DFT results

According to HISS, the (110) surface of BeGeSb2 (I-42d) (4.1-Å-thick slab) has a calculated minimum direct band gap of 1.518 eV.
At the DFT-r2SCAN level, the (100) surface of Ti3Ga (Pmmn) (6.9-Å-thick slab) shows a DOS near EF (about ±0.2 eV) of 1.257 states/eV per atom.
According to DFT-PBEsol, Cr substituting for Al in Pt3Al (I4/mcm) (1 in 8) (remark: doubtful) has a total spin magnetic moment of the cell of 2.134 Bohr magnetons.
At the DFT-r2SCAN level, a (10-10) slab of Y3PtIn3Sn2 (film thickness ~13 Å, plane indexed on the ordered lattice, Ge replacing the outermost Sn atoms) shows a work function φ of 3.36 eV.
According to DFT (LDA), Y(Ca) in γ-CaSO4 (P6_422) (sublattice concentration 1/6) (remark: doubtful: it includes the strain energy of another functional's geometry) has a ΔE_sub of 2.22 eV.
According to DFT (LDA), a neutral Li interstitial in MgLu2TiO6 (P21/c) (40-atom cell, from the pure elements) (remark: doubtful: it includes the strain energy of another functional's geometry) has a defect formation enthalpy ΔHf of 0.80 eV.
At the r²SCAN+SOC level, Se(Te) (next to 1 Sn, 1 Ti and 1 Zr) in Zr2TiSnTe8 (P2/m) (sublattice concentration 1/16) (remark: doubtful: it includes the strain energy of another functional's geometry) shows a ΔE_sub of -0.59 eV.
At the HSE06+D3(BJ) level, a nanosheet of ScTeSe4 (C2/m) (thickness of 2 layers) shows a calculated band gap Eg of 0.00 eV.
At the PET-OMAD-S (machine-learned potential) level, Zr3NbRu (R3m) shows a Hill shear modulus of 51.36 GPa, a Hill-averaged Young's modulus of 135.0 GPa, an ω_max(Γ) of the simulation cell of 200.3 cm-1, an energy of mixing ΔE_mix (reference states: Zr4Ru and Nb4Ru, both in space group R-3m) of -3.263 meV atom⁻¹, a VRH Poisson's ratio of 0.314 and a polycrystalline longitudinal sound velocity of 4.804 km/s.
According to MACE-MPA-0 (machine-learned potential), Zr(Hf) in ScHfPt4Al2 (P-6m2) (sublattice concentration 1/4) has a ΔE_sub of -0.01 eV.
At the DFT-PBEsol level, the (10-10) surface of MgZr6Bi2 (P-62m) (6.7-Å-thick slab) shows a work function φ of 3.73 eV.
According to DFT-PBEsol, Ge(As) (site 2 of 3) in In6N2PAs3 (P1) (sublattice concentration 1/6) has a lattice parameter along the a axis of 3.902 angstrom, a b-axis length of 7.085 angstrom, a lattice constant c of 10.66 angstrom, an avg. dopant–NN distance (4 neighbors) of 2.621 angstrom and a ΔV_atom/V_atom of -0.210 %.